Calculated properties

crystal	space group	case	method	remark	result
triclinic Al5InP2As3Sb	P1	-	PBE	-	hole mass (harmonic mean over directions) 0.270 m_e; shear modulus (Hill average) 36.05 GPa; Young's modulus (Hill average) 91.20 GPa; highest zone-centre vibration of the computed cell 404.9 cm⁻¹; energy of mixing from Al6P2As3Sb and In6P2As3Sb in the Cm structure -2.511 meV/atom; Poisson's ratio (Hill average) 0.265
Bi2SSeTe	-	freestanding sheet	LDA	doubtful	hole mass (harmonic mean over directions) 0.430 m_e
monoclinic Na3AgSb4Se7S	Cm	-	PW91	-	hole mass (harmonic mean over directions) 0.541 m_e
trigonal ScInN2	P3m1	-	PBEsol	doubtful	hole mass (harmonic mean over directions) 0.575 m_e